Computed values

HSE06 on r2SCAN geometries gives a Zn atom (bonded to 4 O at 1.91 to 2.24 Å) in amorphous InGaZnO4 (defect-free, quenched sample 2) (remark: such values missed their lab check; a learned potential made the glass) a ⁶⁷Zn NQCC (C_Q) of 31.5 MHz.